DFT results

non-crystalline Al₂O₃ carrying 7.2 fluorine atoms per nm² of surface, S atom (bonded to 2 H, and to Al of the surface; donating an H bond to F) of intact adsorbed H2S, coverage 0.90 per nm² by PBEsol ΔSCF on r2SCAN+rVV10 geometries (remark: its lab check passed, but had no case like this; one small patch, and a learned potential made the glass; the surface is metastable, as it has a lower form; a bond of the surface opens) → EB(S 2p3/2) (adsorbate-free surface E_vac = 0, calibrated to one experimental line) 171.03 eV
TaN(100) (cubic, clean, distorted), surface Ta atom (bonded to 5 N, and to F of the adsorbate; 0.5 Å below the adsorbate-free surface's top heavy atom; one of 2 alike) beside reacted NF3 (split into N (on Ta) and 3 × F (on Ta)), coverage 0.65 per nm² by RPBE ΔSCF on r2SCAN+rVV10 geometries (remark: its lab check passed, but had no case like this; the thin slab distorts; the surface is metastable, as it has a lower form; the slab is probably too thin, so it may be 0.4 eV off; its calibration, in a metal, may not carry over; other products may be lower) → Ta 4f7/2 BE (vs. EF, one-point calibration to experiment) 24.12 eV
gas-phase reaction Si5H12 + HF → Si(SiH3)3F + SiH4 by transition-state theory on ωB97M-V//PBE0-D3(BJ) (remark: not checked against measurements; the barrier from the reactants' complex may be much higher) → log10 of the rate per molecule in s⁻¹ at a co-reactant partial pressure of 100 Pa and 200 °C -14.2, log10 of the rate per molecule in s⁻¹ at a co-reactant partial pressure of 100 Pa and 300 °C -10.9, log10 of the rate per molecule in s⁻¹ at a co-reactant partial pressure of 100 Pa and 400 °C -8.6
gallium–thallium neutral-atom pair in isolation, lowest electronic state found, classical scattering by the repulsive part of the potential, by centre-of-mass energy by scalar-relativistic LDA (remark: not checked against measurements) → transport cross-section σtr at E = 100 eV 4.79 Å², transport cross-section σtr at E = 300 eV 3.13 Å², transport cross-section σtr at E = 1000 eV 1.77 Å², transport cross-section σtr at E = 3000 eV 0.979 Å²
OH-terminated α-cristobalite SiO₂(101) with 4.9 single Si-OH groups per nm², band of the Si-O stretch of OH bonded to Si (mixed with the bend of CH bonded to two C and Hf; motion of the slab's own bonds; the lower in wavenumber of 2 such; 2 modes per cell) at the reacting site after the step O-H* + HfCp(NMe2)3 → O-Hf(C5H5)(NMe2)2* + HNMe2, 1.6 nm² cell by rev-vdW-DF2 (remark: the product may have lower forms) → mean length of the bonds involved in the stretch 1.643 Å
rutile O₂Ti (P4₂/mnm), point defect Cu_Ti, charge 0, spin 3/2, about C1 symmetry, nucleus: Ti with 6 O at 1.81 to 2.14 Å, 3.06 Å from the atom with the most spin by DFT-HSE06 (remark: not checked against measurements; a lower, rearranged state exists; the sign means little, as η is near 1) → quadrupole coupling constant eQV_zz/h for titanium-47 -22.6 MHz, electric field gradient asymmetry parameter 0.94
amorphous In-Zn-O with In:Zn = 1:2, O atom (neighbours Zn at 1.93 Å (which has 4 O), Zn at 1.96 Å (4 O), In at 2.05 Å (4 O); 3.01 Å from the defect) with the most spin in its sphere at an O vacancy (charge +1; the missing O was bonded to 1 In and 2 Zn; nearest metals Zn at 1.9 Å, Zn at 1.9 Å, In at 2.1 Å, Zn at 3.3 Å and Zn at 3.4 Å) by HSE06 on r2SCAN geometries (remark: not checked against measurements; a learned potential made the glass; this form is never the stable one in HSE06) → ¹⁷O isotropic hyperfine coupling constant -55.3 MHz, principal ¹⁷O hyperfine coupling constant of smallest magnitude -40.3 MHz, intermediate-magnitude principal value of the ¹⁷O hyperfine tensor -40.8 MHz, principal ¹⁷O HFCC (largest in magnitude) -84.8 MHz
amorphous indium gallium zinc oxide with an atomic ratio of In:Ga:Zn = 4:2:3, Zn atom (bonded to 4 O; 3.40 Å from the defect) at an O vacancy (charge 0; the missing O was bonded to 1 In, 1 Ga and 1 Zn; nearest metals Ga at 1.5 Å, In at 1.7 Å, Zn at 2.3 Å, In at 3.2 Å and Zn at 3.4 Å) by DFT-r2SCAN (remark: not checked against measurements; a learned potential made the glass; with the core hole its sign may differ) → initial-state Zn 1s core-level shift (CLS) from the mean Zn binding energy in the defect-free film 0.13 eV, Zn 1s BE shift (initial state only, same atom, defective minus pristine) -0.04 eV
ZnInGaO4 (R3m), P on Ga's site, in the growth that favours it most, with chemical potentials relative to the elements of -1.35 eV for P and -0.8 eV for Ga by r2SCAN with HSE06 band edges (remark: not checked against measurements) → charge-state +2 formation energy (EF at the VB maximum) -3.10 eV, formation energy with the Fermi level at midgap -0.07 eV
an interstitial O2 molecule in amorphous In-Zn oxide (In:Zn = 1:3), at a site beside a void where it rests at charge 0 as a triplet O2 molecule, with O bonded to Zn at 2.23 Å, and O bonded to In at 2.48 Å by HISS (remark: a learned potential made the glass; not checked against measurements, and a related check on crystals missed; one site in one model) → transition level ε(0/-2) measured down from the CBM 1.16 eV, transition level ε(0/-1) measured down from the CBM 1.71 eV, transition level ε(-1/-2) measured down from the CBM 0.61 eV
intermediate of the gas-phase ligand exchange Cu(iPr-amd) + Al(CH3)2Cl → CuCl + Al(iPr-amd)(CH3)2, singlet, with both the old and the new bonds; iPr-amd: N,N'-diisopropylacetamidinate by ωB97X-D3(BJ) → entropy change from the isolated reactants at 298 K and 1 bar -218.3 J/(mol K), Hirshfeld charge of the first reactant fragment 0.29 e
amorphous In-Ga-Zn oxide (In:Ga:Zn = 5:1:6), Zn atom (bonded to 4 O; 3.37 Å from the defect) at interstitial H (charge +1; as a hydroxyl; nearest metals Zn at 2.4 Å, Zn at 2.5 Å, In at 2.5 Å, Zn at 2.5 Å and Ga at 2.6 Å) by DFT-r2SCAN (remark: such values missed their lab check; a learned potential made the glass) → nuclear quadrupole coupling constant C_Q of ⁶⁷Zn 13.7 MHz, quadrupolar asymmetry parameter ηQ 0.71